Within DFT (PBEsol), Mg₃La₃Tl₂Ga (space group P-6) (remark: doubtful: it includes the strain energy of another functional's geometry) is found to have an E_f of -0.45 eV per atom.